Computed values

beta-Ga₂O₃, S atom occupying an O lattice site (S_{O}), threefold-coordinated O site with two octahedral Ga neighbors, charge state +2, S relaxed off-site / HSE06 hybrid DFT / on-site IFC of S (softest axis) 10.4 eV/Å² / middle eigenvalue of the on-site force-constant matrix of S 20.2 eV/Å² / on-site IFC of S (stiffest axis) 27.8 eV/Å²